Calculated properties

thermal Ni ALD on Ni(111) with (EtCp)2Ni dosed before O2, doses: 10 Pa for 2 s then 100 Pa for 10 s, with 5 s purges
functional: a mean-field microkinetic model on optB88-vdW//rev-vdW-DF2 (worse than guessing on published processes)
remark: this model missed its lab check; the growth of metal is probably false, as such processes give oxides; the model has no sink for the precursor's carbon, so any that stays limits growth; saturation is unsure, as dense layers rebuild the surface
lowest temperature of the ALD window (scanned from 50 to 400 °C): 175 °C

AB-type thermal ALD process for Ir on Ir(211) (A = Ir(cod)Cp, B = HCOOH), doses: 10 Pa for 2 s then 100 Pa for 10 s, with 5 s purges, cod: 1,5-cyclooctadiene
functional: a mean-field microkinetic model on RPBE//rev-vdW-DF2 (worse than guessing on published processes)
remark: this model missed its lab check; every site acts as a step edge in the model; the precursor already loosens a ligand as it lands; the model has no sink for the precursor's carbon, so any that stays limits growth
lowest temperature of the ALD window (scanned from 50 to 400 °C): 375 °C